{"compound": "4H-SiC", "space_group": "P63mc", "system": "B on C's site, 4H polytype, quasi-cubic (k) C site, neutral, 1 unpaired electron", "method": "PBEsol", "remark": "rough, as its electronic state depends on the k-points; the force constants are rough; sensitive to a small gap between the defect's levels", "spring constant for stretching between boron and the closest silicon atom [eV/Å²]": 13.7, "k_stretch(B–Si) for the 2nd–4th closest Si atoms to B [eV/Å²]": 9.9}